DFT results

1. oxidative addition NiCl<sub>2</sub>(g) + NH<sub>3</sub>(g) → NiH(NH<sub>2</sub>)Cl<sub>2</sub>(g): r2SCAN-D4//ωB97X-D3(BJ) (ωB97X-V for some structures) (remark: the same calculation in ωB97M-V missed its lab check on transition metals' reaction enthalpies; spin-contaminated; a species has a lower, rearranged form) enthalpy change of the reaction at 298 K 123.5 kJ/mol
2. amorphous indium gallium zinc oxide with an atomic ratio of In:Ga:Zn = 3:1:2, In atom (with a share of the trapped electrons; neighbours O at 2.10, 2.19, 2.20 and 2.37 Å; nearest metal In at 2.96 Å; 2.75 Å from the defect) at interstitial H (charge -1; as a hydroxyl; nearest metals In at 2.7 Å, In at 2.8 Å, In at 2.8 Å, Ga at 2.9 Å and Zn at 3.3 Å): HSE06 ΔSCF on r2SCAN geometries (remark: not checked against measurements; a learned potential made the glass; it may ionize in a larger cell; metals trap two of the electrons, and in HSE06 such forms are almost never as stable as charge +1; without the cell's charged background, about 0.2 eV higher per unit of positive charge) ΔBE(In 3d) relative to the In mean in the defect-free film -0.62 eV
3. ZrO<sub>2</sub>:Ce (Pca2₁, Ce on 6.25% of cation sites), (001) film at -3% biaxial strain, one quasi-random Zr30Ce2O64 cell, single domain, axis 1 the long one and 3 along the polarization as counted from fluorite: r2SCAN+rVV10 (remark: not checked against measurements; functionals disagree widely) piezoelectric stress coefficient e<sub>33</sub> -0.74 C m⁻²
4. interstitial hydrogen in amorphous indium gallium zinc oxide (In:Ga:Zn = 4:2:3), mean over sites: DD-PBE0 + transition-state theory with r2SCAN prefactors (remark: a learned potential made the glass; not checked against measurements) base-10 logarithm of the transition-state-theory rate (per second) of the lowest-barrier proton migration step to another O, q = +1, 100 °C 5.0, base-10 logarithm of the transition-state-theory rate (per second) of the lowest-barrier proton migration step to another O, q = +1, 250 °C 7.2, base-10 logarithm of the transition-state-theory rate (per second) of the lowest-barrier proton migration step to another O, q = +1, 400 °C 8.5
5. vacancy-compensated Nd-doped Hf<sub>0.5</sub>Zr<sub>0.5</sub>O<sub>2</sub> (monoclinic, P21/c) with 18.8% Nd on cation sites and 4.69% vacancies on O sites, stress-free, one quasi-random Hf13Zr13Nd6O61 cell: HSE06 on r2SCAN+rVV10 geometries (remark: not checked against measurements; the polar phase is strongly distorted; a more distorted form of the stress-free monoclinic phase is lower; 4f levels left out) highest occupied level relative to that of the polar Pca2_1 phase, aligned at the anions -0.07 eV, CBO with respect to the polar Pca21 phase, aligned at the anions 0.02 eV
6. bare Mo(110), (1-ethyl-1,4-cyclohexadiene)(ethylbenzene)ruthenium adsorbed, 1.12 nm² cell: transition-state theory on r2SCAN+rVV10 (remark: crowded by its periodic images; the adsorbed molecule has a nearly broken bond) Arrhenius E<sub>a</sub> for molecular desorption at 250 °C 4.70 eV, log10 of the pre-exponential for desorption of the adsorbed molecule without reaction, in s⁻¹, at 250 °C 18.5, log10 of the molecular desorption rate constant in s⁻¹ at 150 °C -37.5, log10 of the molecular desorption rate constant in s⁻¹ at 250 °C -26.8, log10 of the molecular desorption rate constant in s⁻¹ at 350 °C -19.5, log10 of the molecular desorption rate constant in s⁻¹ at 450 °C -14.3
7. electron-induced dipolar dissociation of gaseous BF<sub>2</sub>(OH) into F⁻ and BF(OH)⁺: B2GP-PLYP-D3(BJ)//ωB97X-D3(BJ) (remark: not checked against measurements) 0 K thermochemical limit for the reaction 11.44 eV
8. gas-phase reaction GeMe3(NHtBu) → GeMe3(NH2) + Me2C=CH2: ωB97M(2)//PBE0-D3(BJ) (remark: not checked against measurements) reaction enthalpy ΔH<sub>r</sub> at T = 298 K 63.9 kJ/mol
9. CF<sub>3</sub> on clean Si(100)-p(2×2) with buckled dimers, coverage 0.85 per nm², reacted: split into CF2 (on Si) and F (on Si), 1 C-F bond opened: HSE06-D3//r2SCAN+rVV10 (remark: the same calculation in r2SCAN+rVV10 missed its lab check; other products may be lower) energy of reactive adsorption from the gas phase, negative for exothermic adsorption -3.87 eV
10. pristine (100) surface of TiN, reaction MoCl5 → MoCl4* + Cl* at a full inhibitor layer of pivalic acid (bound by tBuCOOH → C5H9O2* + ½ H2; 3.9 per nm²), less one molecule per cell,, 1.78 nm² cell: r2SCAN+rVV10 (remark: not checked against measurements; a product has no bond to the surface, and might desorb) ΔE, separated reactants → adsorbed products -2.26 eV
11. amorphous HfO<sub>2</sub> with 6.7 OH per 100 Å² of surface, reaction [C6H6N]* + Hf(MeCp)2Me(OMe) → Me* + [C6H6N]Hf(MeCp)2(OMe) (Hf(MeCp)2Me(OMe) = methoxo(methyl)bis(methylcyclopentadienyl)hafnium) at a full inhibitor layer of aniline (bound by aniline + OH* → C6H6N* + H2O; 4.2 per nm²), less one molecule per cell,, 1.19 nm² cell, gas at 10 Pa: transition-state theory on ωB97M-V//r2SCAN+rVV10 (remark: not checked against measurements; one patch of a glass that a learned potential made; with estimated vibrations) common logarithm of the net per-site reaction rate in s⁻¹ at 150 °C, competition from other reactions ignored -18.2, common logarithm of the net per-site reaction rate in s⁻¹ at 250 °C, competition from other reactions ignored -15.5, common logarithm of the net per-site reaction rate in s⁻¹ at 350 °C, competition from other reactions ignored -13.6
12. vacancy-compensated Al-doped HfO<sub>2</sub> (monoclinic, P21/c) with 6.25% Al on cation sites and 1.56% vacancies on O sites, clamped to the polar phase's (111) plane at -1% biaxial strain, in its own lowest orientation, one quasi-random Hf30Al2O63 cell: r2SCAN meta-GGA (remark: not checked against measurements; the monoclinic phase is strongly distorted) shortest pseudocubic lattice parameter 5.036 Å, middle pseudocubic lattice parameter 5.131 Å, maximum pseudocubic lattice parameter 5.353 Å
13. gas-phase dissociative ionization e⁻ + SeCl(NHMe) → SeCl + NHMe⁺ (rearranged) + 2 e⁻: CCSD(T)//ωB97X-D3(BJ) (remark: not checked against measurements) 0 K thermochemical limit for the reaction 8.48 eV
14. aqueous [AuCl(H<sub>2</sub>O)] complex, linear, singlet: ωB97M-V/SMD//B3LYP-D4 with no outer waters Wiberg bond order of the Au–Cl bond 0.53, Au–OH2 Wiberg bond index 0.25
15. gas-phase reaction AlF3(PH3) → AlF3 + PH3: ωB97M-V//PBE0-D3(BJ) (remark: this method missed its lab check) bond dissociation enthalpy (BDE) at 298 K 79.0 kJ/mol, free energy change ΔG for the reaction at 298 K, 1 bar 40 kJ/mol, free energy change ΔG for the reaction at 500 K, 1 bar 12 kJ/mol, free energy change ΔG for the reaction at 700 K, 1 bar -15 kJ/mol
16. gaseous BH2(tBu), name: (tert-butyl)borane: r2SCAN-D4//ωB97X-D3(BJ) (remark: not checked against measurements) adiabatic ionization potential with rearrangement of the cation 8.76 eV
17. cubic indium arsenide (space group F-43m, #216), Ti substitutional on In, charge +1, no free-carrier scattering, 1e20 defects/cm³: HSE06 (partly with r2SCAN force constants) + T-matrix and Boltzmann transport (remark: the same calculation in r2SCAN missed its lab check on dopants that give free carriers; the defect's scattering is probably a little low) defect contribution to the mean phonon scattering rate at 0.5 THz 0.11 ns⁻¹, defect contribution to the mean phonon scattering rate at 1 THz 3.1 ns⁻¹, defect contribution to the mean phonon scattering rate at 1.5 THz 24 ns⁻¹, defect contribution to the mean phonon scattering rate at 2 THz 64 ns⁻¹
18. cubic Al (aluminum) (space group Fm-3m, #225), unsupported Ø 1.51 nm nanowire with [100] axial orientation, made, 45 atoms per repeat: r2SCAN meta-GGA (remark: this method missed its lab check on elements' work functions) workfunction ϕ 4.21 eV
19. [Cu(H<sub>2</sub>O)<sub>4</sub>]⁺(aq) + NH<sub>2</sub>OH(aq) ⇌ [Cu(NH<sub>2</sub>OH)(H<sub>2</sub>O)<sub>3</sub>]⁺(aq) + H<sub>2</sub>O, ligand, in any protonation state: hydroxylamine: DLPNO-CCSD(T)/CBS//B3LYP-D4 plus ωB97M-V/SMD solvation with no outer waters (remark: the same calculation in ωB97M-V/SMD missed its lab check; the method's mean absolute error on like measurements is 9.5 log units) log10 of the stability constant at 25 °C 6.2
20. atomic boron overlayer on the iridium (111) surface, 1.03 nm² cell: RPBE//rev-vdW-DF2 (remark: the surface itself rearranges) adsorbate formation energy averaged over the layer, 13.6 nm⁻², with chemical potentials set by BH<sub>3</sub>(g) and H<sub>2</sub>(g) -0.98 eV, adsorbate formation energy averaged over the layer, 15.5 nm⁻², with chemical potentials set by BH<sub>3</sub>(g) and H<sub>2</sub>(g) -0.98 eV, adsorbate formation energy averaged over the layer, 17.4 nm⁻², with chemical potentials set by BH<sub>3</sub>(g) and H<sub>2</sub>(g) -0.96 eV, adsorbate formation energy averaged over the layer, 21.3 nm⁻², with chemical potentials set by BH<sub>3</sub>(g) and H<sub>2</sub>(g) -0.94 eV
21. gas-phase ion-pair formation e⁻ + SnH3(NHtBu) → SnH3⁻ + NHtBu⁺ (rearranged) + e⁻: r2SCAN-D4//ωB97X-D3(BJ) (remark: not checked against measurements) 0 K thermochemical limit for the reaction 5.81 eV
22. splitting of surface-bound SiH<sub>3</sub>Cl into adsorbed SiH<sub>3</sub> and one chlorine adatom on the silicon-terminated (112) face of tetragonal MoSi<sub>2</sub> precovered with 12.1 oxygen atoms per square nanometer, 1.24 nm² cell: optB88-vdW//rev-vdW-DF2 (remark: the same calculation in rev-vdW-DF2 missed its lab check on clean surfaces' barriers; the surface itself rearranges; the layer has a lower arrangement that the search missed; may include a further rebuilding of the surface) barrier height from the adsorbed reactant to the transition state 1.25 eV, activation barrier for the back reaction starting from separately adsorbed products 1.11 eV
23. amorphous Si<sub>3</sub>N<sub>4</sub>, surface groups: 4.3 NH<sub>2</sub>/nm² + 4.3 NH/nm², methoxytrimethylsilane adsorbed, 1.16 nm² cell: transition-state theory on rev-vdW-DF2//r2SCAN+rVV10 (remark: not checked against measurements; one patch of a glass that a learned potential made; the slab has a lower form) Arrhenius E<sub>a</sub> for molecular desorption at 250 °C 0.52 eV, log10 of the molecular desorption rate constant in s⁻¹ at 150 °C 11.2, log10 of the molecular desorption rate constant in s⁻¹ at 250 °C 12.4
24. ionizing electron–Rh(CO)(NH<sub>3</sub>) collision in the gas phase that yields the Rh(NH<sub>3</sub>) cation, a neutral CO fragment and 2 free electrons: r2SCAN-D4//ωB97X-D3(BJ) (remark: not checked against measurements) 0 K thermochemical limit for the reaction 9.12 eV
25. TiN(001)/amorphous HfO<sub>2</sub>/TiN(001), O atom (bonded to 3 Hf at 2.06 to 2.07 Å; 4.1 Å into the amorphous HfO2 from the electrode's outer plane) in a stack: r2SCAN ΔSCF (remark: atoms' shifts narrowly missed their lab check; one small model of the interface; the stack has a lower, rebuilt form; the oxide's binding energies are probably too high) O 1s BE (vs. E<sub>F</sub>, calibrated to one measured line) 531.31 eV
26. Si dangling bond with two N and one O back bonds near the Si(001)/Si<sub>4</sub>O<sub>5</sub>N<sub>2</sub> interface, 4.1 Å into the amorphous Si4O5N2 from interface 1, total charge 0, reaction: Si• + HF → Si-F + H: r2SCAN meta-GGA (remark: one path at one site in one model; only H's modes are counted; not checked against measurements) forward-barrier shift from zero-point motion with hydrogen -0.170 eV, zero-point energy correction to the forward activation energy, with deuterium -0.120 eV, zero-point correction to the reverse barrier with hydrogen 0.078 eV, ΔZPE of the reverse barrier with deuterium 0.055 eV, ΔE<sub>ZPE</sub> (reaction, H) -0.248 eV, zero-point energy contribution to ΔE of reaction, with deuterium -0.175 eV
27. amorphous indium gallium oxide with an atomic In:Ga ratio of 1:5, In atom (bonded to 6 O; 2.85 Å from the defect) at interstitial H (charge -1; as a hydroxyl; nearest metals Ga at 2.5 Å, In at 2.5 Å, Ga at 2.5 Å, Ga at 2.8 Å and In at 2.9 Å): LAK on r2SCAN geometries (remark: such values missed their lab check, which had only other elements; a learned potential made the glass; metals trap two of the electrons, and in HSE06 such forms are almost never as stable as charge +1) ¹¹⁵In quadrupolar coupling constant C_Q -205 MHz
28. gas-phase dissociative ionization e⁻ + B(O)Me → BO⁺ + CH3 + 2 e⁻: CCSD(T)//ωB97X-D3(BJ) (remark: not checked against measurements) 0 K thermochemical limit for the reaction 17.84 eV
29. amorphous indium gallium zinc oxide with an atomic ratio of In:Ga:Zn = 2:1:2, O atom (bonded to 1 In and 3 Ga; 2.86 Å from the defect) at an O vacancy holding one H (charge +1; as H on metal; the missing O was bonded to 1 In, 1 Ga and 1 Zn; nearest metals Ga at 1.8 Å, Zn at 1.9 Å, In at 2.2 Å, In at 3.5 Å and Ga at 3.5 Å): r2SCAN meta-GGA (remark: such values missed their lab check; a learned potential made the glass) C_Q (e²qQ/h) of ¹⁷O -1.56 MHz, η<sub>Q</sub> 0.69
30. amorphous SiO<sub>2</sub> with 4.1 OH per 100 Å² of surface, reaction [C2H2N3]* + HfCl4 → Cl* + [C2H2N3]HfCl3 at a full inhibitor layer of 1,2,4-triazole (bound by triazole + OH* → C2H2N3* + H2O; 3.4 per nm²), 1.45 nm² cell: rev-vdW-DF2//r2SCAN+rVV10 (remark: not checked against measurements; one patch of a glass that a learned potential made; the slab has a lower form) ΔE, separated reactants → adsorbed products -0.56 eV, reaction energy to the fully separated products, referenced to the separated reactants 0.23 eV
31. gas-phase dissociation Zr(NMe2)(OH)3⁺ → Zr(OH)3⁺ + NMe2: ωB97M-V//ωB97X-D3(BJ) (remark: not checked against measurements) dissociation energy at 0 K 2.64 eV
32. a-Al<sub>2</sub>SiO<sub>5</sub>, one N2 molecule: rev-vdW-DF2 on r2SCAN+rVV10 geometries (remark: not checked against measurements; a learned potential made the glass; in some cells a lower path may be missing, or counted from a lower form of the glass, or the top is approximate, as no saddle converged) activation energy for diffusion, from the most stable site to the top of the easiest path through the glass (median of 5 cells) 2.62 eV